Simulation summary

## Sr2PdNi3Sn4 (space group P-4m2), neutral Ni-on-Sn antisite (site 3 of 3), 30-atom cell, from the pure elements
r2SCAN+rVV10 results
formation enthalpy: 2.11 eV

## HfNi$_2$Te$_3$ (space group C2/m)
HSE12 results
density of electronic states g(E) within roughly 0.4 eV on either side of the Fermi level: 0.450 states/eV per atom

## InAlPAs (space group P1), neutral vacant Al site (next to 3 As and 1 P), supercell of 32 atoms
DFT-r2SCAN results
theoretical largest energy gap near the Fermi level: 1.341 eV
theoretical energy of the lowest unoccupied state relative to the highest occupied state: 0.000 eV

## SrO (space group P6$_3$/mmc), (10$\bar{1}$1) facet, film thickness 6.0 Å
N12-SX results
IP: 5.12 eV

## Y$_3$ScPd$_8$Cu$_4$ (space group Immm)
DFT-r2SCAN results
atomic volume: 16.5 A^3/atom

## MnAl$_{12}$ (space group Im$\bar{3}$), vanadium-on-Mn substitution, 1 in every 4 substituted
MS-B86bl results
density of electronic states g(E) within roughly 0.4 eV on either side of the Fermi level: 0.328 states/eV per atom

## Ti2Si (space group P31m), neutral H interstitial, 27-atom cell, Si-rich
DFT-HSE06 results
remark: doubtful: it includes the strain energy of another functional's geometry
formation enthalpy: -0.55 eV

## V$_3$C (space group Pnma)
SevenNet-0 (machine-learned potential) results
atomic volume: 11.1 A^3/atom

## SrMgNiGa (space group R3m), neutral Ga-on-Ni antisite, 32-atom cell, from the pure elements
MS0 results
remark: doubtful: it includes the strain energy of another functional's geometry
formation enthalpy: -0.29 eV

## V$_5$Ru$_6$Zn (space group Cmmm), (010) facet, film thickness 12.6 Å
HISS results
WF: 5.05 eV

## Y$_5$Ga$_2$Sn (space group Fmmm)
r2SCAN+D3(BJ)+SOC results
density of electronic states g(E) within roughly 0.4 eV on either side of the Fermi level: 0.888 states/eV per atom

## CaAl$_2$O$_4$ (space group P2$_1$/m), H-on-O substitution (site 3 of 4), 6.25% H doping
DFT-PBEsol results
total spin magnetic moment of the cell: 1 Bohr magnetons
largest local magnetic moment (spin contribution): 0.099 Bohr magnetons